Simulation summary

Crystal  Space group  System  Functional  Calculated maximum gap around the Fermi energy [eV]  Calculated ε(lowest unoccupied) − ε(highest occupied) [eV]
Al5PAs4  No. 160  P(As)^0 (site 3 of 4), supercell of 40 atoms  DFT-LDA  1.283  1.283